First-principles data

Within PBE, CaNb2B6 (P6/mmm, hexagonal) is found to have a bulk modulus of 211 GPa.
Within r2SCAN, CoZnGe (Imm2, orthorhombic) is found to have a bulk modulus of 125 GPa.